Calculated properties

Task: estimate the DFT-r2SCAN result for a (11-20)-oriented PtCo3Rh surface (No. 160) (film thickness 7.8 Å).
Answer: work function 4.61 eV